ordered Hf0.2Zr0.4Ti0.4N (space group Cm, #8), neutral Ti antisite on the Zr site (Ti_Zr) (site 2 of 2), 30-atom cell
functional: SCAN
DOS near EF (about ±0.4 eV): 0.378 states/eV per atom

TiN (titanium mononitride)
functional: GGA-PBE
DOS near EF (about ±0.4 eV): 0.414 states/eV per atom

LiAlPI (space group R3m, #160), substitutional Hg impurity at the Li site (Hg_Li), 1 in 7
functional: DFT-LDA
DOS near EF (about ±0.4 eV): 0.218 states/eV per atom

Ti5Si3 (space group P63/mcm), neutral Si-on-Ti antisite (8-fold site), 32-atom cell
functional: GGA-PBEsol
DOS near EF (about ±0.4 eV): 0.715 states/eV per atom